Crystal  Space group  System  Functional  Remark  Result
O_i defect in amorphous In-Zn oxide, cation ratio In:Zn = 1:2  -  at a site where it rests at charge 0 as a peroxide ion, with O bonded to Zn at 2.00 Å, Zn at 2.07 Å, In at 2.24 Å, and O bonded to In at 2.19 Å, In at 2.51 Å, Fermi level at the conduction band minimum, against ½O2  HISS  a learned potential made the glass; not checked against measurements, and a related check on crystals missed; one site in one model  formation energy at charge 0 0.48 eV; formation energy at charge -2 -1.95 eV
amorphous indium-gallium oxide (2:1 In:Ga)  -  O atom (neighbours Ga at 1.93 Å (which has 5 O), In at 2.11 Å (6 O), In at 2.18 Å (5 O); 1.87 Å from the defect) at an O vacancy (charge +2; the missing O was bonded to 3 In and 1 Ga; nearest metals Ga at 2.1 Å, In at 2.2 Å, In at 2.6 Å, In at 2.6 Å and Ga at 3.3 Å)  r2SCAN  such values missed their lab check; a learned potential made the glass  ¹⁷O quadrupole coupling C_Q (eQV_zz/h) 2.45 MHz; η (EFG) 0.45
VSi<sub>2</sub>  P6<sub>2</sub>22  Si self-interstitial  r2SCAN  not checked against measurements  E<sub>f</sub>,eff (300 °C, stoichiometric composition) 4.56 eV
Si2N2O  Cmc21  Al on Si's site, charge +1, spin 1, about C1 symmetry, nucleus: Si with 1 O at 1.60 Å and 3 N at 1.70 to 1.77 Å, 1.77 Å from the atom with the most spin  r²SCAN on HSE06 geometries  -  integrated spin magnetization in the atom's Voronoi volume -0.006 electrons
bare Ru(0001) surface  -  reaction [C2H3O2]* + Ru(dmpd)2 → dmpd* + [C2H3O2]Ru(dmpd)* (Ru(dmpd)2 = bis(2,4-dimethylpentadienyl)ruthenium) at a full inhibitor layer of acetic acid (bound by AcOH → C2H3O2* + ½ H2; 7.6 per nm²), less one molecule per cell,, surface cell area 1.57 nm², p = 10 Pa  transition-state theory on optB88-vdW//r²SCAN+rVV10  not checked against measurements; from a constrained structure, not a true saddle; with estimated vibrations  log10 of the surface reaction rate constant relative to the adsorbed state, k in s⁻¹, T = 250 °C -37.4
bare Mo(110) surface  -  reaction MoO2Cl2 → MoO2Cl* + Cl* at a full inhibitor layer of ethanol (bound by EtOH → C2H5O* + ½ H2; 5.9 per nm²), surface cell area 1.54 nm², p = 10 Pa  transition-state theory on optB88-vdW//r²SCAN+rVV10  not checked against measurements; from a constrained structure, not a true saddle; the inhibitors move aside, over an unknown barrier; the top may be a constrained point on the way into the layer; with estimated vibrations  lg(k<sub>rev</sub>/s⁻¹), T = 400 °C 0.4; base-10 logarithm of the reactive sticking coefficient, 400 °C -0.3
amorphous In-Ga-Zn oxide (In:Ga:Zn = 1:1:2)  -  Zn atom (bonded to 4 O; 3.58 Å from the defect) at interstitial H (charge +1; as a hydroxyl; nearest metals Zn at 2.2 Å, Zn at 2.4 Å, Zn at 2.5 Å, Ga at 2.5 Å and In at 2.7 Å)  r2SCAN  such values missed their lab check; a learned potential made the glass  ⁶⁷Zn quadrupole coupling C_Q (eQV_zz/h) 23.4 MHz; η (EFG) 0.85
La,F-codoped polar orthorhombic HfO<sub>2</sub> (Pca2₁) with La on 6.25% of cation sites and F on 3.12% of anion sites  -  σ = 0, Hf<sub>30</sub>La<sub>2</sub>O<sub>62</sub>F<sub>2</sub> SQS (one configuration), homogeneous P reversal through P4_2/nmc  r2SCAN  the same calculation in r2SCAN+rVV10 missed its lab check; the tetragonal structure is distorted; real films switch at far lower fields  intrinsic coercive field from the maximum slope of the switching path, forward 15.7 MV/cm; backward-switching intrinsic E<sub>c</sub>, from the steepest gradient of the energy–polarization path 13.5 MV/cm
Σ57 (871)[-111] symmetric tilt grain boundary in bcc Ta  -  -  r²SCAN + Landauer transport  this method missed its lab check  resistance-area product 0.455 fΩ m²; mean reflection coefficient for electrons 43.8 %; Landauer conductance per unit area 0.9629 ×10¹⁵ S/m²
amorphous InGaZnO4 (cooled at 270 K/ps)  -  Ga atom (bonded to 4 O; 3.60 Å from the defect) at interstitial H (charge +1; as a hydroxyl; nearest metals Ga at 2.4 Å, In at 2.6 Å, In at 2.8 Å, Zn at 2.9 Å and Ga at 3.1 Å)  LAK on r²SCAN geometries  such values missed their lab check; a learned potential made the glass  NQCC C_Q for Ga-71 -13.9 MHz
ZnO (P63mc) at a doping level of 2.6×10²¹ cm⁻³ (6.25% substitution of Zn by Sc)  -  periodically doped with neutral impurities, r2SCAN cell parameters from before doping, excluding SOC  TASK on r²SCAN geometries  not checked against measurements  no. of mobile electrons per dopant atom 1
gaseous SrMe  -  name: methylstrontium  binary-encounter-Bethe (BEB) theory on Hartree-Fock orbitals with an ωB97M-V threshold  not checked against measurements  rate coefficient for ionization by electron impact (Maxwell–Boltzmann distribution, k_BT_e = 2 eV) 5.4e-15 m³/s; rate coefficient for ionization by electron impact (Maxwell–Boltzmann distribution, k_BT_e = 3 eV) 1.7e-14 m³/s; rate coefficient for ionization by electron impact (Maxwell–Boltzmann distribution, k_BT_e = 5 eV) 5e-14 m³/s; rate coefficient for ionization by electron impact (Maxwell–Boltzmann distribution, k_BT_e = 10 eV) 1.3e-13 m³/s